We ran HSE06 ΔSCF on r2SCAN+rVV10 geometries on a surface Al atom (bonded to 3 O, and to Cl of the adsorbate; 0.4 Å above the adsorbate-free surface's top heavy atom; one of 2 alike) beside intact adsorbed AlMeCl2 on bare α-Al2O3(0001) (coverage 0.73 per nm²) (remark: its lab check passed, but had no case like this) and found that its Al 2p3/2 core-level shift with respect to the substrate line is 0.45 eV.